compound; space group; method; remark; result
Mg4STe2Se; Pm; TM; doubtful; hole mass (harmonic mean over directions) 0.473 m_e
ZnCdMg2SeS3; Cm; r2SCAN meta-GGA; -; "hole mass (harmonic mean over directions) 0.515 m_e; highest zone-centre vibration of the computed cell 344.4 cm⁻¹; energy of mixing from Mg2CdZnSe4 and Mg2CdZnS4 in the I-42m structure 3.932 meV/atom"
ZnCu2GeTe2Se2; P1; HSE06 hybrid DFT; -; "hole mass (harmonic mean over directions) 0.219 m_e; energy of mixing from Cu2ZnGeTe4 and Cu2ZnGeSe4 in the I-4 structure 12.30 meV/atom"
BiSbSe3; Pmn2_1; rVV10; -; "hole mass (harmonic mean over directions) 0.756 m_e; highest zone-centre vibration of the computed cell 191.1 cm⁻¹; energy of mixing from Sb2Se3 and Bi2Se3 in the Pnma structure 4.595 meV/atom"
BaSrSc2Te6 (barium strontium scandium telluride); Cm; DFT (PBEsol); doubtful; hole mass (harmonic mean over directions) 0.548 m_e
Y4Te3Se2S2; C2; r2SCAN meta-GGA; doubtful; hole mass (harmonic mean over directions) 0.710 m_e
Rb4PdPtSe4 (rubidium palladium platinum selenide); C2/m; WC; doubtful; hole mass (harmonic mean over directions) 1.465 m_e
Cd2Be2STe3; Pmm2; BLYP+D4; -; "hole mass (harmonic mean over directions) 0.280 m_e; shear modulus (Hill average) 18.85 GPa; Young's modulus (Hill average) 50.58 GPa; Poisson's ratio (Hill average) 0.341; longitudinal speed of sound in a polycrystal 3.837 km/s"
MgCdNb2S7 (magnesium cadmium niobium sulfide); C2; r2SCAN meta-GGA; -; "hole mass (harmonic mean over directions) 1.432 m_e; highest zone-centre vibration of the computed cell 444.6 cm⁻¹"
Zn5S2Se2Te; R3m; DFT-LDA; doubtful: the gap is so narrow that the bands may be inverted; hole mass (harmonic mean over directions) 0.235 m_e
Li2SiSe3; Cc; r2SCAN+D3(BJ)-ATM; doubtful; hole mass (harmonic mean over directions) 0.754 m_e
HfPtSi (hafnium platinum silicide); F-43m; DFT (PBEsol); -; "hole mass (harmonic mean over directions) 0.437 m_e; shear modulus (Hill average) 71.42 GPa; Young's modulus (Hill average) 188.9 GPa; elastic constant C11 248.5 GPa; elastic constant C12 141.5 GPa"
BeCdZn2S4; I-42m; DFT-LDA; -; hole mass (harmonic mean over directions) 0.494 m_e
Mg2AsH; R-3m; TM; doubtful; hole mass (harmonic mean over directions) 0.402 m_e
Ca3SrTe3S; Amm2; r2SCAN meta-GGA; -; "hole mass (harmonic mean over directions) 0.427 m_e; highest zone-centre vibration of the computed cell 236.2 cm⁻¹; energy of mixing from SrCa3S4 and SrCa3Te4 in the Cmmm structure 43.73 meV/atom"
Be4SO3; P-43m; HSE06 hybrid DFT; doubtful; hole mass (harmonic mean over directions) 0.658 m_e
Cd2Hg2ZnTe5 (cadmium mercury zinc telluride); R3m; r2SCAN meta-GGA; doubtful: the gap is so narrow that the bands may be inverted; hole mass (harmonic mean over directions) 0.080 m_e
MgCdZn2Te4 (magnesium cadmium zinc telluride); P-42m; mBEEF; -; hole mass (harmonic mean over directions) 0.299 m_e
Ga4InAlP2As4; C222; DFT (PBEsol); -; "hole mass (harmonic mean over directions) 0.148 m_e; shear modulus (Hill average) 41.13 GPa; Young's modulus (Hill average) 103.6 GPa; highest zone-centre vibration of the computed cell 375.4 cm⁻¹; energy of mixing from InGa2PAs2 and AlGa2PAs2 in the I-4m2 structure 0.012 meV/atom; Poisson's ratio (Hill average) 0.259"
CaThF6 (calcium thorium fluoride); Fm-3m; DFT (PBEsol); doubtful; hole mass (harmonic mean over directions) 1.923 m_e
Sn4PbTe5 (tin lead telluride); I4; HISS; -; hole mass (harmonic mean over directions) 0.048 m_e
Lu4Te3S3; Pm; vdW-DF2; -; hole mass (harmonic mean over directions) 0.395 m_e
Al3GaSb2As2; Pmm2; r2SCAN+D4; -; "hole mass (harmonic mean over directions) 0.200 m_e; highest zone-centre vibration of the computed cell 359.2 cm⁻¹; energy of mixing from GaAl3As4 and GaAl3Sb4 in the Pmm2 structure 38.06 meV/atom"
FrRb2TaO4 (francium rubidium tantalum oxide); I-42m; MS1; doubtful; hole mass (harmonic mean over directions) 3.407 m_e
InGaAl2Sb4 (indium gallium aluminum antimonide); P-42m; OFR2; -; hole mass (harmonic mean over directions) 0.128 m_e
Be2Cd6Se5Te3; P3m1; r2SCAN meta-GGA; -; hole mass (harmonic mean over directions) 0.313 m_e
CaCdHf2O6 (calcium cadmium hafnium oxide); Imm2; DFT-LDA; -; hole mass (harmonic mean over directions) 1.698 m_e
Pb5SeTe4; C2/m; TASK; doubtful; hole mass (harmonic mean over directions) 0.161 m_e
CaIn2Cl4 (calcium indium chloride); C2/m; rVV10; -; "hole mass (harmonic mean over directions) 1.139 m_e; shear modulus (Hill average) 8.53 GPa; Young's modulus (Hill average) 20.75 GPa; Poisson's ratio (Hill average) 0.216"
Zr2HfS4Se2; P-3m1; BEEF-vdW; -; hole mass (harmonic mean over directions) 0.334 m_e
In3VO4 (indium vanadium oxide); Imm2; DFT-LDA; -; hole mass (harmonic mean over directions) 0.351 m_e
BaLiN (barium lithium nitride); I4mm; r2SCAN meta-GGA; -; hole mass (harmonic mean over directions) 0.747 m_e